Calculated properties

At the DFT (r2SCAN) level, intermetallic CoPtNi6 (space group #25) shows a net magnetization of 0.84 μB per atom. At the LAK level, B2 CoAl (remark: doubtful) shows a maximum atom-resolved spin moment of 0.138 μ_B.